DFT results

Task: estimate the r2SCAN result for a substitutional Hg impurity at the In site (Hg_{In}) in ordered In0.25Al0.75As0.5Sb0.5 (space group Cm, No. 8) (1 in 4).
Answer: calculated largest spacing between adjacent energy levels near the Fermi level 0.802 eV and calculated highest occupied to lowest unoccupied eigenvalue gap 0.000 eV

Task: estimate the HSE06 result for the Se4Sn3 (110) surface (space group C2/m, No. 12) (7.6 Å film).
Answer: calculated lowest direct bandgap 1.121 eV

Task: estimate the PBEsol result for CoCuFeGeSn (space group Pmma, No. 51).
Answer: calculated density 8.915 g cm⁻³, mean distance to the closest neighbouring atom 2.465 Å, cell parameter a 5.158 Å, unit cell dimension b 3.731 Å, lattice constant c 7.155 Å and mean Ge–neighbor distance (6 nearest neighbors) 2.413 Å

Q: What does MACE-MPA-0 (machine-learned potential) give for BaO (baria) (space group F-43m, No. 216)?
A: The longitudinal acoustic velocity (polycrystalline average) is 3.727 km s⁻¹, the transverse elastic wave velocity in the polycrystal is 1.494 km s⁻¹ and the Debye characteristic temperature from elastic data is 167.0 K.
In experiments on BaO (rock salt, Fm-3m), the longitudinal speed of sound is 4.523 km/s (298 K, adiabatic, Hill average of single-crystal constants, ultrasonic pulse), the transverse speed of sound is 2.43 km/s (298 K, adiabatic, Hill average of single-crystal constants, ultrasonic pulse) and the Debye temperature is 297 K (296 K, from elastic constants, Hill average of single-crystal constants).

Q: What does HSE06 give for the Hf2MoN2Ti (010) surface (space group Amm2, No. 38) (7.5 Å film)?
A: The calculated bandgap is 0.00 eV.

Q: What does HSE06 give for the Ba2O8Zr3 (110) surface (space group C2/m, No. 12) (5.7 Å film)?
A: The ionization potential is 5.93 eV.

Task: estimate the TASK result for a substitutional Nb impurity at the Ti site (Nb_{Ti}) in MnTe4Ti (space group P-3m1, No. 164) (1 in 4) (remark: doubtful).
Answer: M_tot per cell 13.73 μB

Task: estimate the r2SCAN result for the BaIn2Te4 (101) surface (space group P4/nbm, No. 125) (8.1 Å film).
Answer: surface formation energy 0.43 J/m^2

Task: estimate the HSE06 result for a substitutional Bi impurity at the As site (Bi_{As}) in AlAs (aluminium arsenide) (3.7% Bi).
Answer: calculated largest spacing between adjacent energy levels near the Fermi level 1.930 eV and calculated highest occupied to lowest unoccupied eigenvalue gap 1.930 eV
Experimentally, undoped AlAs (F-43m) has a band gap of 2.16 eV (298 K).

Task: estimate the r2SCAN result for a substitutional Ag impurity at the Ge site (Ag_{Ge}) in Ge3Y5 (space group P63/mcm, No. 193) (1 in 12).
Answer: cell parameter a 8.509 Å, lattice constant c 6.461 Å, ⟨d⟩ from the doped site to its 11 NNs 3.252 Å and change in average atomic volume 0.781 %

Task: estimate the r2SCAN result for the (11-20) surface of Ti4Co3Pd (space group R-3m) (8.5 Å film) (remark: doubtful).
Answer: WF 4.03 eV

Task: estimate the r2SCAN+D3(BJ) result for a 2D form of ClHSc (space group R-3m, No. 166) (3 layers).
Answer: WF 3.73 eV

Q: What does RS-DDH give for monoclinic tin difluoride?
A: The calculated largest spacing between adjacent energy levels near the Fermi level is 5.221 eV and the calculated highest occupied to lowest unoccupied eigenvalue gap is 5.221 eV.

Task: estimate the r2SCAN result for Sn substituting for As in SrRh2As2 (space group I4/mmm) (1 in 10).
Answer: cell parameter a 4.073 Å, lattice constant c 12.20 Å, ⟨d⟩ from the doped site to its 4 NNs 2.615 Å and change in average atomic volume 1.476 %

Q: What does LDA give for AtBrGe (space group P3m1, No. 156)?
A: The calculated largest spacing between adjacent energy levels near the Fermi level is 1.527 eV and the calculated highest occupied to lowest unoccupied eigenvalue gap is 1.527 eV.

Task: estimate the HSE06 result for Co2SnY2 (space group P2/m, No. 10).
Answer: calculated bandgap 0.00 eV